{"compound": "gas-phase protolysis Cu(hfac)(vtms) + HCl → Cu(vtms)Cl + Hhfac", "system": "Hhfac: hexafluoroacetylacetone (enol), hfac: hexafluoroacetylacetonate, vtms: vinyltrimethylsilane, SiC5H12", "method": "PW6B95-D3(BJ)//ωB97X-D3(BJ)", "remark": "the same calculation in ωB97M-V missed its lab check on activation energies; the saddle lies below the separated products", "activation enthalpy at 298 K relative to the separated reactants on the singlet surface [kJ/mol]": 0.2}
{"compound": "complex of one oxygen vacancy and 2 hydrogen atoms near the a-Al2O3/a-InGaZn4O7 interface", "system": "in the amorphous Al2O3, 0.2 Å away from interface 1", "method": "HSE06", "remark": "one site in one model; a metastable level; this method missed its lab check", "+1/0 CTL referenced to the VBM of amorphous InGaZn4O7 [eV]": 0.59}
{"compound": "clean GaN(10-10), strained by +3.0% in its plane", "system": "neutral Mg atom on Ga's site, 1.40 nm² cell", "method": "RPBE//r²SCAN+rVV10", "remark": "r2SCAN+rVV10 missed its lab check; a carrier lies partly on the slab's underside; its electronic state is in doubt; may include the trapping of the dopant's carrier", "energy change on moving the atom from the sixth layer to the top layer [eV]": -0.70, "ΔE_seg from layer 6 to layer 2, negative when the atom prefers layer 2 [eV]": 0.16, "ΔE_seg from layer 6 to layer 3, negative when the atom prefers layer 3 [eV]": -0.34, "energy change on moving the atom from the sixth to the fourth layer [eV]": -0.01}
{"compound": "complex of an O vacancy and 2 substitutional Al (replacing 2 neighboring Hf) close to the amorphous HfO2/amorphous In2O3 interface", "system": "in the amorphous HfO2, 1.0 Å away from interface 1", "method": "TASK", "remark": "one site in one model; a metastable level in HSE06; the same calculation in HSE06 missed its lab check", "+2/+1 CTL referenced to the VBM of amorphous In2O3 [eV]": 0.49, "+1/0 CTL referenced to the VBM of amorphous In2O3 [eV]": 0.24}